First-principles data

isolated system of one neutral aluminum atom and one neutral cobalt atom, lowest electronic state found, classical scattering by the repulsive part of the potential, by centre-of-mass energy by scalar-relativistic ωB97M-V (remark: not checked against measurements) => momentum-transfer cross section (at 100 eV) 2.82 Å², momentum-transfer cross section (at 300 eV) 1.69 Å², momentum-transfer cross section (at 1000 eV) 0.811 Å², momentum-transfer cross section (at 3000 eV) 0.371 Å²
an isolated pair of neutral In and Hg atoms, lowest electronic state found, classical scattering by the repulsive part of the potential, by centre-of-mass energy by scalar-relativistic MP2 (remark: not checked against measurements) => momentum-transfer cross section (at 100 eV) 5.85 Å², momentum-transfer cross section (at 300 eV) 3.86 Å²